CuAu-ordered GaAs₀.₅P₀.₅ [P4̄m2]
functional: PET-OMAD-S (machine-learned potential)
mixing energy relative to GaP and GaAs in the F4̄3m structure: 6.064 meV atom⁻¹